First-principles data

Within r2SCAN+rVV10, polar orthorhombic (Pca21) Hf0.5Zr0.5O2 with Al on 12.5% of the cation sites, Ti on 6.25% of the cation sites and compensating vacancies on 3.12% of the O sites (stress-free, one quasi-random Hf13Zr13Al4Ti2O62 cell, uniform polarization reversal with the polar and spacer layers swapping roles) (remark: not checked against measurements; a more distorted form of the stress-free polar phase is lower) is found to have a barrier height for polarization switching of 33.8 meV per formula unit, a total energy change on polarization reversal with the dopant configuration frozen of -0.6 meV per formula unit and a ½ΔP on switching, c-axis component of 39.7 μC/cm².
B-doped wurtzite AlN (16.7% of cations replaced), dopants in full columns along [0001] (stress-free Al$_{40}$B$_8$N$_{48}$ supercell, coherent polarization reversal via the layered hexagonal structure) was studied in PBEsol (remark: not checked against measurements), where its barrier height for polarization switching equals 357.8 meV per formula unit and its total energy change on polarization reversal with the dopant configuration frozen equals 0.0 meV per formula unit.
Within LDA, Ti-alloyed polar Pca2₁ Hf$_{0.5}$Zr$_{0.5}$O$_2$ with Ti on 6.25% of cation sites ((001)-oriented film at +2% epitaxial strain, biaxial, one Hf$_{15}$Zr$_{15}$Ti$_2$O$_{64}$ special quasirandom structure, uniform switching in which polar layers become spacers and vice versa) (remark: not checked against measurements) is found to have a barrier height for polarization switching of 14.0 meV per formula unit, a total energy change on polarization reversal with the dopant configuration frozen of -0.2 meV per formula unit and a ½ΔP on switching, c-axis component of 48.5 μC/cm².
polar orthorhombic (Pca21) ZrO$_2$ with Sc on 3.12% of the cation sites and Nb on 3.12% of the cation sites (zero stress, single Zr$_{30}$ScNbO$_{64}$ SQS cell, homogeneous polarization switching with polar and spacer layers interchanged) was studied in r2SCAN+rVV10 (remark: not checked against measurements; another path to the same state is lower), where its barrier height for polarization switching equals 100.2 meV per formula unit.